Computed values

We ran LAK on r²SCAN geometries on an O atom (bonded to 2 In and 2 Zn; 3.50 Å from the defect) at an O vacancy holding one H (charge +1; as H on metal; the missing O was bonded to 2 In, 1 Ga and 1 Zn; nearest metals Ga at 1.8 Å, Zn at 2.0 Å, In at 2.5 Å, In at 3.1 Å and In at 3.7 Å) in amorphous InGaZnO4 of low density (5.24 g/cm³) (remark: such values missed their lab check; a learned potential made the glass; the sign means little, as η is near 1) and found that its nuclear quadrupole coupling constant C_Q of ¹⁷O is -1.13 MHz.